DFT results

## Sc3BAl2N6 (Amm2)
r2SCAN meta-GGA results
ΔH_f: -1.31 eV atom⁻¹

## palmierite-type Sr3P2O8
mBJ results
hole conductivity effective mass (directional harmonic mean): 2.411 mₑ